- Li4NbO4 (I4/m, tetragonal), +3% isotropic strain within the (001) plane: DFT-PBEsol strain perpendicular to the (001) plane -2.201 %
- Pb2ZrTiO6 (Amm2), -0.75% biaxial strain in the (001) plane: DFT-PBE strain perpendicular to the (001) plane 2.611 %
- Si5C3Ge2 (I-4m2, tetragonal), -1.5% isotropic strain within the (001) plane: DFT-r2SCAN strain perpendicular to the (001) plane 1.242 %
- BaPbAl4Te8 (P422, tetragonal), +1.5% isotropic strain within the (001) plane: DFT-PBE strain perpendicular to the (001) plane -0.658 %
- RuPt (P4/mmm, tetragonal), -0.8% isotropic strain within the (001) plane: DFT-r2SCAN strain perpendicular to the (001) plane 0.856 %
- RuCoNi2Si8 (P4mm, tetragonal), +1% isotropic strain within the (001) plane: DFT-PBE strain perpendicular to the (001) plane -1.222 %
- PbSn4Se5 (I4/mmm, tetragonal), +1.6% isotropic strain within the (001) plane: DFT-PBEsol strain perpendicular to the (001) plane -0.256 %
- RuNiAl4 (I4/mmm), -0.5% biaxial strain in the (001) plane: DFT-PBEsol strain perpendicular to the (001) plane 0.213 %
- KCdSb (P4/nmm, tetragonal), +2% isotropic strain within the (001) plane: DFT-PBEsol strain perpendicular to the (001) plane -1.555 %
- ScInAlN3 (I4mm, tetragonal), +1% isotropic strain within the (001) plane: DFT-PBEsol strain perpendicular to the (001) plane -0.809 %
- MnFe2Ni9 (P4/mmm, tetragonal), -0.5% isotropic strain within the (001) plane: DFT-PBEsol strain perpendicular to the (001) plane 0.581 %
- Co2NiSi6 (I4/mmm, tetragonal), +1.2% isotropic strain within the (001) plane: DFT-PBE strain perpendicular to the (001) plane -1.405 %
- Fe3Co2Pt (P4/mmm, tetragonal), -0.75% isotropic strain within the (001) plane: DFT-PBEsol strain perpendicular to the (001) plane 1.172 %
- La2CoO4 (I4/mmm, tetragonal), -1% isotropic strain within the (001) plane: DFT-PBEsol strain perpendicular to the (001) plane 0.859 %
- L10 NiFe (P4/mmm, tetragonal), +0.75% isotropic strain within the (001) plane: DFT-PBEsol strain perpendicular to the (001) plane -0.716 %
- LiBiS2 (P4/mmm), +0.75% biaxial strain in the (001) plane: DFT-PBE strain perpendicular to the (001) plane -0.182 %
- GeSi2O6 (C2, monoclinic), +2% isotropic strain within the (001) plane: DFT-PBEsol strain perpendicular to the (001) plane -0.754 %
- LaMn4Al8 (I4/mmm, tetragonal), -1.5% isotropic strain within the (001) plane: DFT-PBEsol strain perpendicular to the (001) plane 0.598 %
- HfZrO4 (P-4m2), +3% biaxial strain in the (001) plane: DFT-PBEsol strain perpendicular to the (001) plane -1.042 %
- ThPd2Si2 (I4/mmm), +0.8% biaxial strain in the (001) plane: DFT-r2SCAN strain perpendicular to the (001) plane -0.865 %
- W3MoO12 (P4/mmm), -1% biaxial strain in the (001) plane: DFT-PBEsol strain perpendicular to the (001) plane 0.152 %
- NbAg (P4/nmm, tetragonal), -0.5% isotropic strain within the (001) plane: DFT-r2SCAN strain perpendicular to the (001) plane 0.526 %
- ordered Sn0.2Si0.3Ge0.5 (I-4m2, tetragonal), +2.4% isotropic strain within the (001) plane: DFT-PBEsol strain perpendicular to the (001) plane -2.055 %
- ordered RbCl0.5Br0.5 (P4/mmm, tetragonal), +1.5% isotropic strain within the (001) plane: DFT-PBE strain perpendicular to the (001) plane -0.353 %
- FeNiN (P4/mmm, tetragonal), +1% isotropic strain within the (001) plane: DFT-PBE strain perpendicular to the (001) plane -0.473 %
- La2Sb (I4/mmm), +0.8% biaxial strain in the (001) plane: DFT-PBEsol strain perpendicular to the (001) plane -0.498 %
- LaMnAu2 (P4/mmm, tetragonal), -1% isotropic strain within the (001) plane: DFT-PBEsol strain perpendicular to the (001) plane 0.996 %
- MnFeAl2Sn2 (P-4m2), -3.6% biaxial strain in the (001) plane: DFT-PBEsol strain perpendicular to the (001) plane 2.186 %